5-layer stack of InSe in AbbA CaaC BccB CaaC AbbA stacking, stacking listed bottom to top, anions in uppercase by rev-vdW-DF2 (remark: not checked against measurements) => lattice const. (fixed to the 1L value) 4.035 angstrom, ΔV (top vacuum − bottom vacuum) 0.0 mV, 2D electric polarization along the upward surface normal 0.000 pC/m